With r2SCAN ΔSCF on r2SCAN+rVV10 geometries, we obtain for a surface Zr atom (bonded to 7 O, and to F of the adsorbate; 1.2 Å below the adsorbate-free surface's top heavy atom) beside intact adsorbed hexafluorobutadiene on hydroxylated monoclinic ZrO2(-111), with 4.5 bridging OH per nm² (coverage 0.75 per nm²) (remark: its lab check passed, but had no case like this; less sure for a transition metal in a compound) a Zr 3d5/2 chemical shift referenced to the substrate's own Zr 3d5/2 line of 0.59 eV, an initial-state component of the Zr 3d5/2 binding energy shift with respect to the substrate line of 0.47 eV and a final-state component of the Zr 3d5/2 CLS (referenced to the substrate line) of 0.12 eV.